Simulation summary

Compound, Space group, System, Method, Remark, Result
IrCuAl2, "Cmme, #67", "r²SCAN geometry, a < c < b setting", PBEsol + Boltzmann transport with a constant mean free path, not checked against measurements, "transverse orbital magnetoresistance Δρ/ρ (averaged over three axes, with field times mean free path at 100 T nm) 0.94 %; transverse orbital magnetoresistance Δρ/ρ (averaged over three axes, with field times mean free path at 1000 T nm) 45 %; longitudinal orbital magnetoresistance Δρ/ρ (averaged over three axes, with field times mean free path at 100 T nm) 0.42 %; longitudinal orbital magnetoresistance Δρ/ρ (averaged over three axes, with field times mean free path at 1000 T nm) 11 %"
gas-phase dissociative ionization e⁻ + SnMe3(OSiH3) → SnMe3 + SiH3O⁺ (rearranged) + 2 e⁻, -, -, B2GP-PLYP-D3(BJ)//ωB97X-D3(BJ), not checked against measurements, thermochemical threshold energy at 0 K 10.58 eV
amorphous gallium-zinc oxide (1:1 Ga:Zn), -, "Ga atom (neighbours O at 1.78, 1.83 and 1.87 Å; nearest metal Ga at 2.83 Å; 2.29 Å from the defect) at an O vacancy holding one H (charge 0; as H on metal; the missing O was bonded to 2 Ga and 1 Zn; nearest metals Zn at 1.9 Å, Ga at 1.9 Å, Ga at 2.3 Å, Zn at 3.3 Å and Ga at 3.3 Å)", LAK on r²SCAN geometries, not checked against measurements; a learned potential made the glass; the isotropic part lacks core polarization; this form is never the stable one in HSE06, isotropic ⁶⁹Ga hyperfine coupling 481 MHz; principal ⁶⁹Ga hyperfine value (smallest in size) 428 MHz; principal ⁶⁹Ga hyperfine value (middle in size) 429 MHz; principal ⁶⁹Ga hyperfine value (largest in size) 586 MHz
an In dangling bond (backed by two P and one O) near the interface of HfO2 on In-terminated InP(001), -, "0.9 Å into the InP from interface 2, the lower cation-terminated (001) face of InP against HfO2, total charge 0, reaction: In• + H2 → In-H + H", RPBE + transition-state theory with a kT/h prefactor, "one path at one site in one model; the released atom ends up bonded, not free; not checked against measurements", log10 of the zero-point-corrected reverse rate per second (at 125 °C) 9.5; log10 of the zero-point-corrected reverse rate per second (at 400 °C) 11.1
"isolated Ru atom on defective free-standing ML 1T-HfSe2 (one V_Se, upper Se sublayer)", -, -, r²SCAN+rVV10, not checked against measurements; may not be converged; a trap on the path costs more to leave; assumes that the spin changes freely, barrier to pass through the sheet from where it lands (from above) 0.81 eV; barrier to pass through the sheet from where it lands (from below) 1.18 eV
a-SiO2 surface at a coverage of 4.1 OH/nm², -, "band of the Si-Cl stretch of Cl bonded to Si (mixed with the skeletal bend at Si bonded to two C, Cl and O; one mode per cell) at the reacting site after the step O-H* + SiMe3Cl → O-SiMe2Cl* + CH4, 1.5 nm² surface cell", rev-vdW-DF2, "not checked against measurements; one small patch, and a learned potential made the glass; the product may have lower forms; less sure, as it couples to atoms that were held", "infrared intensity (per cell, field normal to the surface) 2.9 km/mol"
"zincblende Al0.75Sc0.25N containing substitutional Zn (4.17 at.%, cation basis) and O (4.17 at.%, anion basis)", -, "cell and ions relaxed to zero stress, single Al34Sc12Zn2N46O2 SQS cell", DFT (LDA), not checked against measurements, lattice constant a 4.462 Å
gaseous Nb(NtBu)H, -, name: (tert-butylimido)hydridoniobium, ωB97M-V//ωB97X-D3(BJ), -, ground-state spin multiplicity 3
amorphous indium-zinc oxide (1:3 In:Zn), -, "O atom (bonded to 1 In and 3 Zn at 1.92 to 2.58 Å), defect-free quenched configuration #1", LAK on r²SCAN geometries, such values missed their lab check; a learned potential made the glass, quadrupole coupling C_Q of ¹⁷O 3.67 MHz
reaction Ru(tmm)(CO)3(g) + 4 NH3(g) → Ru(s) + 4 HCN(g) + 3 CO(g) + 7 H2(g), -, tmm: trimethylenemethane, r²SCAN+rVV10//rev-vdW-DF2, "this method missed its lab check, putting depositions too far uphill", electronic reaction energy 12.01 eV; reaction free energy with each gas at 1 bar (200 °C) 4.43 eV; reaction free energy with each gas at 1 bar (300 °C) 3.21 eV; reaction free energy with each gas at 1 bar (400 °C) 1.98 eV
bare Cu(111) as against amorphous SiO2 with 4.1 × 10¹⁴ OH/cm², -, "initial uptake of pentakis(dimethylamido)tantalum after the inhibitor bis(dimethylamino)dimethylsilane (100 Pa; a layer with a one-molecule gap in each cell wherever it stays), partial pressure of the precursor: 10 Pa", transition-state theory on r²SCAN+rVV10 (no better than guessing on published processes), "this method missed its lab check on sticking probabilities; first steps on ideal surfaces, not a film's selectivity; one patch of a glass that a learned potential made; the slab has a lower form; this approach missed its lab check on selectivity; uptake on Cu(111) may be too high; uptake on SiO2 may be too high", log10 of the uptake rate on Cu(111) over that on SiO2 (150 °C) 1.4; log10 of the uptake rate on Cu(111) over that on SiO2 (250 °C) 2.1; log10 of the uptake rate on Cu(111) over that on SiO2 (350 °C) 2.4
the reaction CF3C(O)O* → CF3* + CO2* on Rh(111), -, -, RPBE//rev-vdW-DF2, -, activation barrier from the adsorbed reactant 2.25 eV